methylated a-SiO2 (SiOCH model) with 2.8 Si-CH3 and 1.4 OH per nm², N,N-dimethylaniline adsorbed, A = 1.45 nm², P = 10 Pa by transition-state theory on r2SCAN+rVV10 (remark: not checked against measurements; one patch of a glass that a learned potential made; the slab may have a lower form) → log10 θ_mol,eq (fractional, non-reactive) at 250 °C -6.4